According to r²SCAN+rVV10, 4H-SiC(000-1), with one H on each top C atom, after adsorbing 3.1 HF per nm² (0.98 nm² cell) (remark: a rebuilt layer, which a real surface needn't reach; on the hexagonally stacked one of this polytype's two terraces) has a pre-modification mean Bader charge of surface C that becomes bonded to 1 added H of -2.42 e, a mean QTAIM (Bader) atomic charge of surface C in the modified surface, 1 added H attached of -1.70 e, a mean C–Si back-bond length before modification, for back bonds that stay intact, surface C bonded to 1 of the added H of 1.877 Å and a post-modification average C–Si back-bond distance (unbroken bonds) at surface C sites with 1 added H of 1.866 Å.
At the r²SCAN+rVV10 level, SrO-terminated tetragonal SrTiO<sub>3</sub>(001), hydroxylated and reconstructed, with bridging OH (two Sr each) and lattice OH, and Cl in place of 1.7 OH per nm² (A = 1.21 nm² per surface cell) shows a pre-modification mean Bader charge of surface Sr that becomes bonded to 1 added Cl of 1.63 e, a mean QTAIM (Bader) atomic charge of surface Sr in the modified surface, 1 added Cl attached of 1.62 e, a mean Sr–O back-bond length before modification, for back bonds that stay intact, surface Sr bonded to 1 of the added Cl of 2.613 Å and a post-modification average Sr–O back-bond distance (unbroken bonds) at surface Sr sites with 1 added Cl of 2.601 Å.